a-In–Ga–Zn–O with cation ratio In:Ga:Zn = 1:3:2, O atom (neighbours Ga at 1.88 Å (which has 4 O), Zn at 1.95 Å (4 O), Zn at 2.13 Å (5 O), Zn at 2.25 Å (5 O); 2.31 Å from the defect) at interstitial H (charge 0; as H on metal; nearest metals Zn at 1.7 Å, Ga at 2.8 Å, Ga at 2.8 Å, Zn at 3.0 Å and Zn at 3.1 Å) | r2SCAN (remark: a learned potential made the glass; the structure isn't a minimum in HSE06; this form is never the stable one in HSE06) | s contribution to the local spin moment in the PAW sphere 0.007 electrons | p spin population ρ<sub>p</sub> inside the atom's PAW sphere 0.144 electrons
amorphous Ga-Zn oxide (Ga:Zn = 2:1), Ga atom (neighbours O at 1.82, 1.84 and 1.88 Å; nearest metal Ga at 2.74 Å; 1.58 Å from the defect) with the most spin in its sphere at an O vacancy (charge +1; the missing O was bonded to 3 Ga; nearest metals Ga at 1.6 Å, Ga at 1.9 Å, Ga at 2.1 Å, Zn at 3.2 Å and Ga at 3.2 Å) | HSE06 on r2SCAN geometries (remark: a learned potential made the glass; this form is never the stable one in HSE06) | s contribution to the local spin moment in the PAW sphere 0.072 electrons | p spin population ρ<sub>p</sub> inside the atom's PAW sphere 0.084 electrons | d-orbital spin population in the atom's PAW sphere 0.013 electrons